DFT results

r²SCAN on r²SCAN+rVV10 geometries run on bare, unpassivated (-111) surface of the monoclinic polymorph of HfO₂, surface Hf atom (bonded to 6 O, and to Br of the adsorbate; 1.3 Å below the adsorbate-free surface's top heavy atom) beside reacted HBr (split into Br (on Hf) and H (on O)), coverage 0.76 per nm² (remark: other products may be lower) finished: Hf Bader charge (ground state) = 2.61 e, Bader charge on Hf in the core-hole state, including the charge of the hole = 2.70 e
DFT (r2SCAN) run on MIM structure with a monoclinic HfO₂(010) dielectric, TiN(001) electrodes and 3.7 × 10¹⁴ cm⁻² of excess O, Hf atom (bonded to 6 O at 1.99 to 2.21 Å; bonded to the added O; 3.1 Å into the monoclinic HfO2(010) from the electrode's outer plane) at interstitial O (1.7 Å into the monoclinic HfO2(010) from the electrode's outer plane) in a stack (remark: one small model of the interface; includes a wider rearrangement of the stack) finished: Hf Bader charge (ground state) = 2.70 e, electron accumulation on the atom upon its core ionization, counted over bands within approx. 1 eV of the Fermi level = 0.35
r²SCAN on r²SCAN+rVV10 geometries run on amorphous SiO₂ surface at a coverage of 4.1 OH per nm², Hf atom (in C2H6HfO2; bonded to 2 O, and to 3 O of the surface) of the adsorbed product of the step O-H* + O-Hf(OMe)3* → (O)2Hf(OMe)2* + MeOH (earlier: Hf(OMe)4 monomer binds at O-H and loses OMe as MeOH), coverage 0.69 per nm² (remark: one small patch, and a learned potential made the glass; the surface is metastable, as it has a lower form; the product may have lower forms) finished: Hf Bader charge (ground state) = 2.62 e, Bader charge on Hf in the core-hole state, including the charge of the hole = 2.78 e, Bader electrons gained by the adsorbate upon core-hole creation (overestimates the charge transfer) = 0.43
r²SCAN on r²SCAN+rVV10 geometries run on H-capped Si(111) with H bonded 1:1 to the top-layer Si atoms, Hf atom (in C9H24HfN3; bonded to 3 N, and to Si of the surface) of the adsorbed product of the step Si-H* + Hf(NEtMe)4 → Si-Hf(NEtMe)3* + HNEtMe, coverage 0.87 per nm² (remark: the product may have lower forms) finished: Hf Bader charge (ground state) = 2.15 e, Bader charge on Hf in the core-hole state, including the charge of the hole = 1.99 e, Bader electrons gained by the adsorbate upon core-hole creation (overestimates the charge transfer) = 0.43
DFT (r2SCAN) run on hafnium zirconate (HfZrO₄) (space group Pc, monoclinic), nitrogen–carbon defect pair (N(O)–C(O)), polar orthorhombic phase, Hf and Zr in alternate (001) planes, charge -1, on the O site with 2 Hf at 2.12 to 2.24 Å and 2 Zr at 2.15 to 2.26 Å and the O site with 2 Zr at 2.04 to 2.16 Å and 1 Hf at 2.13 Å finished: Bader charge of one Hf atom 2.1 Å from the defect center = 2.45 e, Bader charge of one Zr atom 2.3 Å from the defect center = 2.58 e, Bader charge of one Zr atom 2.4 Å from the defect center = 2.61 e, mean QTAIM charge q(O) of 2 atoms 2.5 Å from the centre of the defect = -1.33 e, Bader charge of one O atom 2.6 Å from the defect center = -1.31 e, Bader charge of one Zr atom 2.7 Å from the defect center = 2.48 e
DFT (r2SCAN) run on elemental rhodium (Rh) (space group Fm-3m, cubic), substitutional hafnium dopant (Hf(Rh)) finished: Hf Bader charge = 1.77 e, local magnetic moment on Hf = 0.0 μB, relaxation volume = 5.7 Å^3, d_min(Hf-Rh) = 2.72 Å
r²SCAN+rVV10 run on one Hf atom on free-standing monolayer 1H-WS2 with a vacancy of one W and three of its S neighbours (cut from the upper face), where it lands from above finished: net Bader charge of Hf = 1.64 e, local magnetic moment on the Hf atom from Hirshfeld partitioning = 0.28 μB, total magnetization = 2 μB, shortest Hf–S interatomic distance = 2.44 Å, shortest Hf–W interatomic distance = 3.09 Å
r²SCAN on r²SCAN+rVV10 geometries run on bare α-Al2O3(0001), Hf atom (in C9H24HfN3; bonded to 3 N, and to 3 O of the surface) of the adsorbed product of the step Hf(NEtMe)4 → Hf(NEtMe)3* + NEtMe*, coverage 0.73 per nm² (remark: the product may have lower forms) finished: Hf Bader charge (ground state) = 2.50 e
r²SCAN on r²SCAN+rVV10 geometries run on clean InP(110) surface, Hf atom (bonded to 4 Cl, and to P of the surface) of intact adsorbed HfCl4, coverage 0.68 per nm² (remark: less sure, as electrons probably drifted into a level that the hole pulls down) finished: Bader charge on Hf in the core-hole state, including the charge of the hole = 2.11 e, Bader electrons gained by the adsorbate upon core-hole creation (overestimates the charge transfer) = 0.61
r²SCAN on r²SCAN+rVV10 geometries run on H/Ru(0001) (1 ML, fcc hollow), Hf atom (in C11H24HfN3, which has no bond to the surface; bonded to 3 N and 5 C) of reacted HfCp(NMe2)3 (turned into C11H24HfN3 (with H from the slab, with no bond to the surface)), coverage 0.99 per nm² (remark: other products may be lower) finished: Hf Bader charge (ground state) = 2.25 e
DFT (r2SCAN) run on monoclinic HfO2(010) between Pt(111) electrodes, Hf atom (bonded to 6 O at 1.99 to 2.28 Å; 3.2 Å into the monoclinic HfO2(010) from the electrode's outer plane) in a stack (remark: one small model of the interface) finished: Hf Bader charge (ground state) = 2.67 e, electron accumulation on the atom upon its core ionization, counted over bands within approx. 1 eV of the Fermi level = 0.10